compound & space group & case & theory & remark & result \\
\hline
SiO$_{2}$ on Si$_{0.75}$Ge$_{0.25}$(001) strained to the silicon lattice & - & Si dangling bond (backed by two Si and one Ge, a model of the Pb1 centre) near the interface, 1.0 Å into the Si0.75Ge0.25 from interface 1, total charge +1, reaction: Si-H + H in a bond of the channel → bare Si + H2 & HSE06 + transition-state theory with a kT/h prefactor & one path at one site in one model; the H2 is bound to the site; the reactants have a lower arrangement; this method missed its lab check & order of magnitude, log10(k/s⁻¹), of the forward rate with zero-point vibrational energy correction at 125 °C 5.2; order of magnitude, log10(k/s⁻¹), of the forward rate with zero-point vibrational energy correction at 400 °C 8.6 \\
intermediate in the aqueous cleavage of the Ti-N bond of TiF3-NH2 (a cluster model of the oxidised surface of a nitride of Ti) by HF with H3O⁺ & - & 3 further explicit waters, etchant at 1 mol/L, its parts already together, a path on which the metal first binds the new group; at this point: with the bond whole and a new group other than water on the metal & ωB97M-V/SMD//B3LYP-D4 & - & WBI of the Ti–N bond to the leaving group 0.38; IAO atomic charge at the Ti centre 1.66 e; IAO charge q(N) of the leaving atom -0.79 e; Ti–O Wiberg index for the newly created bond 0.36 \\
amorphous InGaZnO4 (cooled at 3 K/ps) & - & O atom (bonded to 2 Ga and 1 Zn; 3.73 Å from the defect) at interstitial H (charge -1; as H on metal; nearest metals In at 1.8 Å, Ga at 1.9 Å, Ga at 2.5 Å, Ga at 2.8 Å and In at 3.8 Å) & r2SCAN & not checked against measurements; a learned potential made the glass; usually not the lowest form at this charge; includes a lasting rearrangement of the glass; without the cell's charged background, about 0.2 eV higher per unit of positive charge; with the core hole its sign may differ & initial-state O 1s core-level binding energy shift relative to the O average in the defect-free film 0.07 eV; O 1s binding energy shift without final-state effects, relative to the same atom in the absence of the defect -0.25 eV \\
unsaturated bond on a Si atom bonded to three N atoms, close to the interface of Si$_{3}$N$_{4}$ on the polar faces of Al$_{0.25}$Ga$_{0.75}$N & - & 5.1 Å into the amorphous Si3N4 from interface 2, the N face, (000-1), of Al0.25Ga0.75N against Si3N4, total charge 0, reaction: Si• + HF → Si-F + H & r2SCAN+rVV10 & one path at one site in one model; the start was held apart, and is no minimum; a higher saddle may be missing; more than one step, with one saddle converged; the path dips below its start; not checked against measurements & forward activation energy 0.13 eV \\
a-InGaZnO (In:Ga:Zn = 3:1:2) & - & In atom (with a share of the trapped electrons; neighbours O at 2.22, 2.25, 2.28 and 2.35 Å; nearest metal In at 3.03 Å; 1.52 Å from the defect) at an O vacancy (charge 0; the missing O was bonded to 2 In and 1 Ga; nearest metals In at 1.5 Å, In at 1.6 Å, Ga at 2.9 Å, Ga at 3.1 Å and In at 3.4 Å) & r2SCAN & such values missed their lab check, which had only other elements; a learned potential made the glass; it may ionize in a larger cell; includes a lasting rearrangement of the glass & ¹¹⁵In nuclear quadrupole coupling constant (C_Q) -212 MHz; η (EFG) 0.55 \\
adsorbate-free Cu(111) & - & surface Cu atom (bonded to 9 Cu, and to N of the adsorbate; 0.2 Å above the adsorbate-free surface's top heavy atom) beside intact adsorbed HNMe2, coverage 1.14 per nm² & PBEsol ΔSCF on r2SCAN+rVV10 geometries & its lab check passed, but had no case like this & Cu 2p3/2 core-level binding energy relative to E$_{F}$ (calibrated against one experimental peak) 932.49 eV; Cu 2p3/2 relative binding energy (substrate line set to zero) -0.32 eV \\
vacancy-compensated Sc-doped Pca2₁ ZrO$_{2}$, Sc on 6.25% of cation sites and vacancies on 1.56% of O sites & - & (001) film at -3% biaxial strain, one quasi-random Zr30Sc2O63 cell, single domain, axis 1 the long one and 3 along the polarization as counted from fluorite & PBEsol & not checked against measurements & elastic stiffness constant C$_{11}$ 431 GPa; elastic stiffness constant C$_{22}$ 372 GPa; elastic stiffness constant C$_{33}$ 411 GPa; elastic stiffness constant C$_{23}$ 158 GPa; elastic stiffness constant C$_{13}$ 143 GPa; elastic stiffness constant C$_{12}$ 214 GPa \\
isolated S⁰–I⁰ atom pair & - & lowest electronic state found, head-on collision, by centre-of-mass energy & scalar-relativistic Hartree-Fock & not checked against measurements & turning-point distance for a collision energy of 1000 eV 0.585 Å; turning-point distance for a collision energy of 3000 eV 0.3919 Å \\
cobalt disilicide (CoSi$_{2}$) & #225 & W diffusing by the vacancy mechanism, on Co's site, paired with a vacancy of Co & r2SCAN & - & q$_{Bader}$(W) at the transition state 0.22 e; transition-state tungsten magnetic moment 0.03 μ_B; transition-state relaxation volume 13.0 Å³; minimum W-Si distance at the transition state 2.41 Å; minimum W-Co distance at the transition state 2.69 Å \\
adsorbed H$_{2}$ on Si-terminated Mo$_{3}$Si(110) & - & - & rev-vdW-DF2 & - & d$_{min}$(H–Mo), adsorbate H to surface Mo 1.91 Å; adsorbate H–H bond length 0.84 Å \\
H-passivated In$_{0.25}$Ga$_{0.75}$N(0001) (2×2) surface with N adatoms & - & reaction Mg(C5H5)2(g) + H* → MgC5H5* + C5H6(g) (exchange with a surface group; the molecule's C atom bonds to the surface group's H atom, and the rest of the molecule stays on the surface) at a surface N adatom, 1.11 nm² cell & r2SCAN+rVV10 & not checked against measurements; one random arrangement of the alloy & adsorption energy prior to reaction, negative for binding -1.58 eV; energy of the separated products relative to the separated reactants 0.74 eV; reaction energy excluding product desorption (separated reactants to adsorbed products) -0.05 eV; E$_{des}$ (product) 0.79 eV \\
aqueous oxidation of the Ge-Ge bond of Ge(GeH3)(SiH3)(OH)-GeH3 (a cluster model of SiGe) by peracetic acid & - & 3 further explicit waters, etchant at 1 mol/L, one-step oxidation & r2SCAN-D4/SMD//B3LYP-D4 & this method missed its lab check; the change with temperature is unreliable; B3LYP-D4 and ωB97M-V disagree, so the saddle may be misplaced; ωB97M-V's barriers for Ge and SiGe are far above those from measured etch rates & log₁₀(k$_{TST}$/s⁻¹) per bond (80 °C, [etchant] = 1 M) 0.3 \\
Sn-for-Ti substitution at the (100) 180° domain wall of tetragonal PbTiO$_{3}$ & - & with a and b clamped to SrTiO3, charge 0, defect at (0.5, 0.5, 0.5) of the non-polar parent's cell, one defect per 65 Å² of wall, wall moving held flat & PBEsol on r2SCAN+rVV10 geometries & not checked against measurements & barrier to the wall stepping through the defect in the more favorable direction 0.196 eV; energy barrier for the domain wall to step through the defect in the harder direction 0.196 eV; overall DW propagation barrier across the defect site (easier direction) 0.415 eV; ΔE$_{barrier}$ for the DW to pass the defect, overall, harder direction 0.416 eV; E$_{b}$ of the pristine domain wall (same wall area) 0.317 eV \\
gaseous MnI(CO)3⁻ & - & doublet, anion of: tricarbonyliodomanganese & ωB97X-D3(BJ) & - & net Hirshfeld charge on the Mn atom -0.07 e; net Hirshfeld charge on the I atom -0.38 e; Hirshfeld charge q(CO) of each carbonyl ligand -0.18 e; Hirshfeld spin density on Mn 0.87; Hirshfeld spin density on I 0.07; minimum Hirshfeld spin population on a single CO ligand -0.02 \\
aqueous [Zn(C5H5N)(H2O)5]²⁺ & - & octahedral, singlet, ligand bound by 1 ring N; ligand, in any protonation state: pyridine & B3LYP-D4/C-PCM with no outer waters & - & bond distance d(O–H) for the H with the most positive atomic charge 0.971 Å; ZPE correction 557.2 kJ/mol; coordination number of zinc 6 \\
HBr on hydroxylated bixbyite In$_{2}$O$_{3}$(111) with 3.4 bridging OH per nm² & - & coverage 0.56 per nm², intact & r2SCAN+rVV10 & at best metastable, as a reacted form is lower in r2SCAN+rVV10 & slab deformation energy 0.01 eV; adsorbate preparation energy 0.00 eV; interaction energy of the deformed adsorbate and surface -0.38 eV; E$_{c}$^nl contribution to E$_{ads}$ -0.13 eV; ΔZPE of adsorption 0.04 eV; highest harmonic wavenumber of the adsorbate 2534 cm-1 \\